Crystal	Space group	Method	ρ [g/cm³]	Mean nearest-neighbour distance [Å]	Length of lattice vector a [Å]	Lattice parameter b [Å]	c lattice constant [Å]	Lattice parameter β (conventional cell) [degrees]
SnSiS4	P2	DFT-PBE	2.946	2.231	7.092	5.926	11.07	90.50